Computed values

compound; symmetry; system; method; remark; result
Zn2SSe; No. 156; under biaxial strain of +1% in the (0001) plane; hybrid DFT (HSE06); -; calculated min. direct gap 2.526 eV
CoNi2Ag3; No. 8; -; vdW-DF-C09; doubtful: it includes the strain energy of another functional's geometry; formation enthalpy 0.4 eV/atom